O-site N dopant in low-density a-InGaZnO4 (4.75 g/cc), O site, d(Ga–O) = 1.83, 1.85 Å and d(Zn–O) = 1.90 Å in the defect-free cell / HISS (remark: a learned potential made the glass; not checked against measurements, and a related check on crystals missed; one site in one model) / ΔE_rxn of O vacancy filling (½N2 reference, charge 0 → -1, EF = EC, negative when favored): 0.15 eV / ΔE_rxn of O vacancy filling (½N2 reference, charge +2 → -1, EF = EC, negative when favored): -1.24 eV